Calculated properties

Task: estimate the PBEsol result for the (001) face of Te in Pm-3m, cubic (9.5 Å thick layer).
Answer: calculated VBM–CBM gap 0.00 eV
Measurements on bulk Te (hexagonal, P3121) find a band gap of 0.34 eV.

Task: estimate the PBEsol+DMFT result for the (001) face of Mn3Si in Pmmn, orthorhombic (12.7 Å thick layer).
Answer: calculated VBM–CBM gap 0.00 eV
When bulk Mn3Si (Fm-3m) is measured, the band gap is 0 eV (metallic, no gap).

Q: What does PBEsol give for CaHfS3 in Pnma, orthorhombic?
A: The calculated VBM–CBM gap is 1.38 eV.

Task: estimate the PBEsol result for CaZnGa3 in I4mm, tetragonal.
Answer: calculated VBM–CBM gap 0.00 eV

Task: estimate the PBEsol result for the (001) surface of Ta8Pt in Fmmm (13.6 Å film).
Answer: calculated VBM–CBM gap 0.00 eV

Task: estimate the PBEsol+DMFT result for the (010) surface of Na3SbCo2O6 in C2/m (4.5 Å film) (remark: doubtful: the result may owe much to the strain of another method's geometry).
Answer: calculated VBM–CBM gap 3.07 eV

Q: What does HSE12s give for Co5In2Ni in Cm?
A: The calculated VBM–CBM gap is 0.00 eV.

Task: estimate the HSE06 result for Ba4SrCaO6 in C2/m.
Answer: calculated VBM–CBM gap 3.44 eV